DFT results

acetylacetone (enol) adsorbed on bare bixbyite Y2O3(111), coverage 0.52 per nm², reacted: split into C5H7O2 (on Y) and H (on O), 1 O-H bond opened; RPBE-D3//r²SCAN+rVV10 (remark: other products may be lower); reactive adsorption energy from the gas (negative if exothermic) -2.86 eV